compound & space group & theory & remark & highest Γ-point phonon frequency [cm^-1] \\
\hline
AuZnBa$_{6}$ & I4/mmm & PBEsol & without LO-TO splitting & 104 \\
Ir4Mg3Si & I4/mmm & PET-MAD-S 1.6 (machine-learned potential) & without LO-TO splitting & 397 \\
Tl4MoS4 & P-43m & MACE-MPA-0 (machine-learned potential) & without LO-TO splitting & 339 \\
HgNdPO & R-3m & MACE-MPA-0 (machine-learned potential) & without LO-TO splitting & 423 \\
Ni$_{2}$Co$_{3}$Ba & P6/mmm & PET-OMat-S (machine-learned potential) & without LO-TO splitting & 227 \\
β′-ZnAg & Pm-3m & PBEsol & without LO-TO splitting & 163 \\
VNbCu$_{6}$Te$_{8}$ & P-4m2 & MACE-MPA-0 (machine-learned potential) & without LO-TO splitting & 273 \\
HfZr2Cu & P4/mmm & LDA & without LO-TO splitting & 191 \\